Simulation summary

| crystal | case | method | remark | result |
|---|---|---|---|---|
| thermal ALD of Rh on Rh(111) from Rh(Me-amd)(CO)2, then NH3 | doses: 10 Pa for 2 s then 100 Pa for 10 s, with 5 s purges, Me-amd: N,N'-dimethylacetamidinate | a mean-field microkinetic model on r²SCAN+rVV10//rev-vdW-DF2 (worse than guessing on published processes) | this model missed its lab check; the model has no sink for the precursor's carbon, so any that stays limits growth; the slab's lower magnetic state isn't used; no growth of Rh, with solid C favoured; that may be false, as this functional puts deposition too far uphill; not yet steady | net Rh GPC at 100 °C 0.0067 atoms/nm² |
| thermal ALD of RhSi on Si-terminated MnP-type RhSi(011) (b < a < c) using Rh(CH2CHCH2)3 followed by SiH3Cl | doses: 10 Pa for 2 s then 100 Pa for 10 s, with 5 s purges | a mean-field microkinetic model on rev-vdW-DF2 (worse than guessing on published processes) | this model missed its lab check; growth from the precursor alone may be false; the precursor already loosens a ligand as it lands; the model has no sink for the precursor's carbon, so any that stays limits growth; some by-products' volatility is assumed; self-limited growth, with solid C favoured | net Rh GPC at 100 °C 0.86 atoms/nm²; net Si GPC at 100 °C 0.88 atoms/nm² |